First-principles data

RPBE + a wind-force scattering model run on Al8Mo3 (C2/m), jump of one host Mo atom into a neighboring Mo vacancy, 3.68 Å jump with fractional vector 0.09, 0, -0.34, from the 2a Mo site to the 4i Mo site, cell with β = 101° (remark: the same calculation in r2SCAN missed its lab check; the scattering model may not suit this case; may be far off, as the crystal has few carriers; another atom leaves its site on the way; the calculated sign isn't robust; its sign is often wrong in transition metals) finished: electron-wind coefficient K = Z*_wind ρ for current along the jump (negative for a push along the electron flow) = 758 μΩ-cm
r2SCAN meta-GGA run on diamond cubic Si (Fd-3m), Au on Si's site next to N on Si's site, charge -1, Cs symmetry, local vibrational mode: the 2nd highest of 2 finished: harmonic wavenumber shift Δν for ¹⁵N-for-¹⁴N substitution at the defect's nitrogen atom = -17.2 1/cm, Δω_harm (²⁸Si→³⁰Si, one Si at 1.84 Å from defect N) = -2.6 1/cm
LAK on r2SCAN geometries run on amorphous oxide of In and Zn in the atomic ratio 1:3, In atom (bonded to 5 O; to 6 O without the defect; 2.40 Å from the defect) at an O vacancy (charge 0; the missing O was bonded to 2 In and 2 Zn; nearest metals Zn at 1.5 Å, In at 1.9 Å, In at 2.4 Å, Zn at 2.6 Å and Zn at 3.0 Å) (remark: such values missed their lab check, which had only other elements; a learned potential made the glass; it may ionize in a larger cell; includes a lasting rearrangement of the glass) finished: ¹¹⁵In quadrupolar coupling constant C_Q = -141 MHz
LC-ωPBE-D3(BJ)/SMD//B3LYP-D4 run on the aqueous cleavage of the Si-N bond of Si(OH)3-N(SiH3)2 (a cluster model of silicon nitride) by water (helped by H3PO4), 3 further explicit waters, etchant at 1 mol/L, associative path (remark: this method missed its lab check) finished: G(reactant complex) − G(separated reactants) at 25 °C = 17.5 kJ/mol, Gibbs free energy of the first transition state (Si-O bond formation) relative to the separated reactants at 25 °C = 79.0 kJ/mol, G_rel of the 1st intermediate (adduct, T = 25 °C, referenced to separated reactants) = 50.5 kJ/mol, Gibbs energy ΔG of the 2nd intermediate (addition complex) relative to the infinitely separated reactants at 25 °C = 43.6 kJ/mol, relative Gibbs energy of the post-reaction complex (25 °C, separated reactants as zero) = -2.4 kJ/mol
LC-ωPBE-D3(BJ)/SMD//B3LYP-D4 run on the aqueous cleavage of the Si-O bond of Si(OSiH3)(OH)2-OSiH3 (a cluster model of SiO2) by HF with HCl, 3 further explicit waters, etchant at 1 mol/L, its parts already together, associative path (remark: this method missed its lab check; the change with temperature is unreliable) finished: decadic logarithm of the Eyring–Polanyi rate per bond in s⁻¹ at 80 °C with the pre-formed etchant complex at 1 mol dm⁻³ = 1.7
PBE0-D3(BJ)/SMD//B3LYP-D4 with no outer waters run on aqueous conversion of [BiF(H2O)7]²⁺ (dodecahedral, singlet) to [BiF(H2O)5]²⁺ (pentagonal pyramidal, singlet), H₂O(l) used to balance the equation (remark: not checked against measurements) finished: standard Gibbs free energy change at 25 °C = 7.9 kJ/mol
transition-state theory on optB88-vdW//r2SCAN+rVV10 run on pristine Ru(0001), bis(cyclopentadienyl)ruthenium adsorbed on a full inhibitor layer of acetic acid (bound by AcOH → C2H3O2* + ½ H2; 7.6 per nm²), less one molecule per cell,, 1.57 nm² periodic slab, gas held at 10 Pa (remark: not checked against measurements; with estimated vibrations) finished: lg θeq for molecular adsorption at 250 °C, with no reactions considered = -7.4
PBEsol on HSE06 geometries run on beta-Si3N4 (P63/m, No. 176), Cr_Si defect, charge +1, spin 1/2, about Cs symmetry, nucleus: Si with 4 N at 1.72 to 1.76 Å, 3.11 Å from the atom with the most spin, mean of 2 alike finished: spin-up minus spin-down electron count in the atom's Voronoi cell = 0.004 electrons
ωB97M-V//ωB97X-D3(BJ) run on gas-phase dissociation ZrCpF2⁻ → ZrF2 + Cp⁻ (remark: not checked against measurements; a ground state's spin is unsure) finished: fragmentation energy at 0 K = 3.34 eV
LAK ΔSCF on r2SCAN geometries run on amorphous oxide of In and Zn in the atomic ratio 5:1, In atom (with a share of the trapped electrons; neighbours O at 2.11, 2.16, 2.25, 2.34 and 2.62 Å; nearest metal In at 2.98 Å; 2.4 Å from the defect) at an O vacancy (charge 0; the missing O was bonded to 4 In; nearest metals In at 2.0 Å, In at 2.1 Å, In at 2.3 Å, In at 2.4 Å and In at 3.5 Å) (remark: not checked against measurements; a learned potential made the glass; it may ionize in a larger cell) finished: In 3d core-level binding energy shift relative to the In average in the defect-free film = -0.54 eV
r2SCAN meta-GGA run on Cu3Au-type TiPt3, r2SCAN-optimized geometry finished: product of bulk resistivity and electron mean free path, ρ₀λ, for constant mean free path = 36.2 ×10⁻¹⁶ Ω m²
LAK on r2SCAN geometries run on amorphous oxide of In and Ga in the atomic ratio 1:1, O atom (bonded to 1 In and 2 Ga; 3.67 Å from the defect) at an O vacancy (charge 0; the missing O was bonded to 1 In and 2 Ga; nearest metals Ga at 1.6 Å, In at 1.6 Å, Ga at 2.7 Å, Ga at 3.0 Å and In at 3.2 Å) (remark: such values missed their lab check; a learned potential made the glass) finished: C_Q (e²qQ/h) of ¹⁷O = 4.80 MHz
transition-state theory on ωB97M-V//r2SCAN+rVV10 run on α-cristobalite SiO2(101) with 4.9 single silanols per nm², reaction O-Sn(NMe2)3* + OH → O-Sn(NMe2)2(OH)* + NMe2 (ligand's substitution by a radical; following O-H* + Sn(NMe2)4 → O-Sn(NMe2)3* + HNMe2; the grafted Sn is bonded to one O of the surface), 1.63 nm² cell (remark: not checked against measurements; an electron probably moves on adsorption; the products lie above the transition state; the saddle may be that of another motion; the surface has already gained unpaired spins) finished: log10 of the surface reaction rate constant in s⁻¹, starting from the adsorbed state, at 100 °C = 9.1, log10 of the surface reaction rate constant in s⁻¹, starting from the adsorbed state, at 200 °C = 9.8, log10 of the surface reaction rate constant in s⁻¹, starting from the adsorbed state, at 300 °C = 10.3, log10 of the surface reaction rate constant in s⁻¹, starting from the adsorbed state, at 400 °C = 10.6
LAK on r2SCAN geometries run on a-InGaZnO4 obtained at a quenching rate of 270 K ps⁻¹, O atom (bonded to 1 Ga and 3 Zn; 2.98 Å from the defect) at interstitial H (charge -1; as H on metal; nearest metals Zn at 1.7 Å, In at 1.8 Å, Zn at 2.9 Å, Ga at 3.2 Å and In at 3.4 Å) (remark: such values missed their lab check; a learned potential made the glass; usually not the lowest form at this charge; includes a lasting rearrangement of the glass; the sign means little, as η is near 1) finished: C_Q (e²qQ/h) of ¹⁷O = 2.67 MHz
B2GP-PLYP-D3(BJ)//ωB97X-D3(BJ) run on Ru⁺ + O2CH + 2e⁻ product channel in the electron ionization of gas-phase Ru(O2CH) (remark: not checked against measurements; an atom's spin-orbit lowering may be too small) finished: 0 K thermochemical threshold energy = 11.04 eV
rev-vdW-DF2 run on single C adatom on clean tetragonal W2N(001) (β-Mo2N structure) (remark: not checked against measurements; the surface is metastable, as it has a lower form; one such structure, met by chance) finished: free-atom-referenced adsorption energy once the atom has entered or restructured the surface = -8.155 eV
optB88-vdW on rev-vdW-DF2 geometries run on clean tungsten (110) surface, ordered monolayer of the amine C4H11N (R-NH2 → RNH2*, R = butyl), packing density 4.72 molecules/nm², 1 per supercell (remark: not checked against measurements) finished: ΔE_rxn per molecule (vs uncoated surface + gas, negative if favourable) = -1.47 eV
ωB97M-V/SMD//B3LYP-D4 with 12 explicit outer waters run on aqueous-phase [HfCl5(H2O)]−, octahedral, spin multiplicity 1 finished: summed IAO partial charge of the outer waters = 0.06 e
r2SCAN on r2SCAN+rVV10 geometries run on slab model of the antipolar orthorhombic Pbca HfO2 (100) surface (free-standing, 6 cation layers), Miller indices referred to a 10.0 × 5.2 × 5.0 Å cell, 2 HF adsorbed per 26 Å² surface cell on each side (remark: not checked against measurements; sensitive to the arrangement of H) finished: magnitude of the vacuum potential step across the slab = 0.00 eV
DFT-LDA run on polar o-phase HfO2 (Pca2_1) doped with Y on 6.25% of cation sites, with 1.56% of the O sites vacant for charge compensation and a further 3.12% vacant uncompensated, σ = 0, Hf30Y2O61 SQS (one configuration), homogeneous P reversal through Pbcm, O anions traversing the metal planes (remark: the same calculation in r2SCAN+rVV10 missed its lab check; an electronic state is unsure; real films switch at far lower fields) finished: intrinsic coercive field from max. dE/dP along the path, forward switching = 17.7 MV/cm, Ec,int from the path's maximum slope, backward direction = 16.2 MV/cm
rev-vdW-DF2 run on CH2CH adsorbed on Mo(321) (remark: some starts fell apart, so it may be short-lived) finished: sum of net atomic Bader charges over the adsorbate = -1.12 e, work function change upon adsorption at one adsorbate per 1.11 nm² = -0.13 eV, harmonic ν_max of the adsorbate = 2713 1/cm
r2SCAN+rVV10 run on zinc blende Al0.75Sc0.25N with B on 8.33% of the cation sites, stress-free, one quasi-random Al32Sc12B4N48 cell finished: effective coordination of Al atoms = 4.0, mean bond length around Al = 1.902 Å, effective coordination of Sc atoms = 4.0, mean bond length around Sc = 2.067 Å, effective coordination of B atoms = 3.2, mean bond length around B = 1.547 Å
r2SCAN molecular dynamics run on Al2O3, recoiling O atom, corundum structure, bonded to 4 Al, 190-atom cell at 0 K, kicked along [1 -0.64 -0.36 -0.5], 54° from pointing at a bonded neighbour, on a line that passes 0.7 Å from the O atom 2.6 Å ahead (remark: this method missed its lab check in oxides) finished: threshold displacement energy for any permanent damage = 31.1 eV, displacement threshold energy Ed for creating a Frenkel pair of any atom = 31.1 eV
RPBE//r2SCAN+rVV10 run on ZnF2(110), ligand transfer F* + HCl → Cl* + HF, which hands Cl to a top Zn atom (originally bonded to 5 F), 1.65 nm² cell (remark: not checked against measurements) finished: ΔEr from isolated reactants to desorbed products = 0.05 eV, reaction energy from the separated reactants to the adsorbed products, before desorption = -0.26 eV, energy of the desorbed gaseous product relative to its adsorbed state = 0.31 eV, ΔE (separated reactants → separated products, most stable surface structure found) = -0.08 eV